Calculations on acac(ads) + N2H4(ads) → Hacac(ads) + NH2NH(ads) on Rh(211) (Hacac: acetylacetone (enol), acac: acetylacetonate) with RPBE//rev-vdW-DF2 (remark: a lower minimum lies just before the saddle) yield an activation energy relative to the separately adsorbed reactants of 0.63 eV.

With optB88-vdW//rev-vdW-DF2, we obtain for the step in which adsorbed Co(CH2CHCH2)(CO)3 and adsorbed O react to give adsorbed Co(CH2CHCH)(CO)3 and adsorbed OH on Co(0001) (remark: the same calculation in rev-vdW-DF2 missed its lab check) an activation energy relative to the separately adsorbed reactants of 1.12 eV.